First-principles data

Crystal & Symmetry & Case & Method & Result & experiment \\
\hline
PrIF$_{2}$ & No. 164 & - & r2SCAN+rVV10 & theoretical density 5.34 g/cm^3 & - \\
lithium molybdenum selenide (Li$_{2}$Mo$_{3}$Se$_{4}$) & No. 1 & - & DFT-r2SCAN & theoretical density 6.07 g/cm^3; ΔE vs. competing phases -6 meV/atom; crystal binding energy relative to isolated atoms 4.25 eV per atom & - \\
ordered Sc$_{3}$Zr$_{1.5}$Ti$_{3.5}$N$_{8}$ & No. 166 & non-spin-polarized & DFT-r2SCAN & theoretical density 5.40 g/cm^3; crystal binding energy relative to isolated atoms 6.73 eV per atom; N(E$_{F}$) 0.331 per eV per atom & - \\
Ho3Pt2 & C2/m & - & DFT-r2SCAN & theoretical density 12.27 g/cm^3; ΔE vs. competing phases 35 meV/atom; N(E$_{F}$) 0.64 per eV per atom & - \\
sodium zirconium nitride (Na$_{2}$Zr$_{7}$N$_{10}$) & No. 12 & - & DFT-r2SCAN & theoretical density 5.35 g/cm^3; ΔE vs. competing phases 75 meV/atom; crystal binding energy relative to isolated atoms 6.33 eV per atom & - \\
thallium tungsten oxide (Tl$_{2}$WO$_{6}$) & No. 150 & - & r2SCAN+rVV10 & theoretical density 9.67 g/cm^3; ΔE vs. competing phases 35 meV/atom; crystal binding energy relative to isolated atoms 4.83 eV per atom & - \\
ordered ScSe$_{0.2}$S$_{0.8}$ & No. 166 & - & r2SCAN+rVV10 & theoretical density 3.98 g/cm^3; ΔE vs. competing phases 33 meV/atom; crystal binding energy relative to isolated atoms 5.70 eV per atom; N(E$_{F}$) 0.57 per eV per atom & - \\
Tl$_{2}$Ge$_{2}$Te$_{3}$ & No. 166 & - & DFT-r2SCAN & theoretical density 6.91 g/cm^3; ΔE vs. competing phases 98 meV/atom; crystal binding energy relative to isolated atoms 2.81 eV per atom; N(E$_{F}$) 0.10 per eV per atom & - \\
Sr$_{2}$MgSe$_{2}$F$_{2}$ & No. 139 & - & DFT-r2SCAN & theoretical density 4.52 g/cm^3; ΔE vs. competing phases 142 meV/atom; crystal binding energy relative to isolated atoms 4.59 eV per atom & - \\
Mg$_{3}$AsN & No. 74 & - & DFT-r2SCAN & theoretical density 3.61 g/cm^3; ΔE vs. competing phases -35 meV/atom; crystal binding energy relative to isolated atoms 3.45 eV per atom & - \\
TlBa$_{2}$TaNb$_{2}$O$_{10}$ & No. 51 & - & DFT-r2SCAN & theoretical density 6.76 g/cm^3; ΔE vs. competing phases 13 meV/atom; crystal binding energy relative to isolated atoms 6.41 eV per atom & - \\
Ho-Rh-Bi compound HoRhBi & No. 189 & - & DFT-r2SCAN & theoretical density 12.06 g/cm^3; ΔE vs. competing phases 27 meV/atom; N(E$_{F}$) 0.50 per eV per atom & - \\
beryllium carbonate & No. 176 & - & r2SCAN+rVV10 & theoretical density 2.07 g/cm^3; crystal binding energy relative to isolated atoms 5.92 eV per atom & - \\
Li2OsSi & I4/mmm & - & DFT-r2SCAN & theoretical density 6.08 g/cm^3; ΔE vs. competing phases 144 meV/atom; crystal binding energy relative to isolated atoms 4.17 eV per atom; N(E$_{F}$) 0.24 per eV per atom & - \\
Li$_{2}$Zr$_{6}$Ta$_{3}$C$_{6}$O$_{6}$ & No. 12 & - & DFT-r2SCAN & theoretical density 7.67 g/cm^3; crystal binding energy relative to isolated atoms 7.32 eV per atom; N(E$_{F}$) 0.139 per eV per atom & - \\
V-Ni-Pt compound V$_{4}$Ni$_{2}$Pt$_{3}$ & No. 71 & - & DFT-r2SCAN & theoretical density 12.56 g/cm^3; ΔE vs. competing phases 64 meV/atom; crystal binding energy relative to isolated atoms 5.47 eV per atom; N(E$_{F}$) 0.72 per eV per atom & - \\
cobalt titanium selenide (Co$_{8}$TiSe$_{18}$) & No. 166 & - & r2SCAN+rVV10 & theoretical density 6.50 g/cm^3; crystal binding energy relative to isolated atoms 3.87 eV per atom; N(E$_{F}$) 0.41 per eV per atom & - \\
ordered Rb$_{0.5}$K$_{0.5}$TaTeO$_{6}$ & No. 44 & - & DFT-r2SCAN & theoretical density 5.72 g/cm^3; ΔE vs. competing phases 0 meV/atom; crystal binding energy relative to isolated atoms 5.25 eV per atom & - \\
KMn3Sb4 & P-3m1 & - & DFT-r2SCAN & theoretical density 5.59 g/cm^3; ΔE vs. competing phases 42 meV/atom; crystal binding energy relative to isolated atoms 2.87 eV per atom; N(E$_{F}$) 0.20 per eV per atom & - \\
PbBiScO6 & P42nm & - & r2SCAN+rVV10 & theoretical density 7.81 g/cm^3; ΔE vs. competing phases 18 meV/atom; crystal binding energy relative to isolated atoms 4.80 eV per atom & - \\
Ti$_{12}$GeW$_{2}$O$_{32}$ & No. 5 & - & r2SCAN+rVV10 & theoretical density 4.72 g/cm^3; ΔE vs. competing phases 37 meV/atom; crystal binding energy relative to isolated atoms 6.71 eV per atom & - \\
Rh-Pd-Zn-In compound RhPd$_{3}$ZnIn$_{3}$ & No. 227 & - & r2SCAN+rVV10 & theoretical density 10.67 g/cm^3; crystal binding energy relative to isolated atoms 4.14 eV per atom; N(E$_{F}$) 0.403 per eV per atom & - \\
SrCuIn & Pnma & - & DFT-r2SCAN & theoretical density 5.99 g/cm^3; ΔE vs. competing phases 66 meV/atom; crystal binding energy relative to isolated atoms 3.01 eV per atom; N(E$_{F}$) 0.34 per eV per atom & - \\
copper oxide (Cu$_{3}$O$_{4}$) & No. 2 & - & DFT-r2SCAN & theoretical density 5.29 g/cm^3; ΔE vs. competing phases 69 meV/atom; crystal binding energy relative to isolated atoms 3.89 eV per atom; N(E$_{F}$) 0.21 per eV per atom & - \\
TaNi & P4/nmm & - & DFT-r2SCAN & theoretical density 13.96 g/cm^3; ΔE vs. competing phases 46 meV/atom; crystal binding energy relative to isolated atoms 6.55 eV per atom; N(E$_{F}$) 0.52 per eV per atom & - \\
scandium monotelluride & No. 225 & - & r2SCAN+rVV10 & theoretical density 5.70 g/cm^3; crystal binding energy relative to isolated atoms 4.65 eV per atom; N(E$_{F}$) 0.726 per eV per atom & ScTe (hexagonal, P63/mmc): density 5.65 g/cm³ (298 K) \\
silica sodalite (silicon dioxide) & - & - & DFT-r2SCAN & theoretical density 1.68 g/cm^3; ΔE vs. competing phases 20 meV/atom; crystal binding energy relative to isolated atoms 6.45 eV per atom & SiO2 (cristobalite): cohesive energy 1845 kJ/mol, or 6.3739 eV per atom; SiO2 (phase not stated): density 2.65 g/cm³ (crystalline) \\
iron nickel telluride (FeNi$_{2}$Te) & No. 63 & - & DFT-r2SCAN & theoretical density 8.18 g/cm^3; ΔE vs. competing phases 212 meV/atom; crystal binding energy relative to isolated atoms 4.01 eV per atom; N(E$_{F}$) 0.52 per eV per atom & - \\
MgSi$_{2}$O$_{5}$ & No. 15 & - & DFT-r2SCAN & theoretical density 2.98 g/cm^3; crystal binding energy relative to isolated atoms 6.11 eV per atom & - \\
Mg14SnTe16 & Imm2 & - & r2SCAN+rVV10 & theoretical density 3.96 g/cm^3; ΔE vs. competing phases 34 meV/atom; crystal binding energy relative to isolated atoms 3.14 eV per atom & - \\
Be2P2O7 & Pnma & - & DFT-r2SCAN & theoretical density 2.63 g/cm^3; ΔE vs. competing phases -5 meV/atom; crystal binding energy relative to isolated atoms 5.74 eV per atom & - \\
bismuth technetium oxide (BiTcO$_{5}$) & No. 2 & - & rev-vdW-DF2 & theoretical density 5.08 g/cm^3 & - \\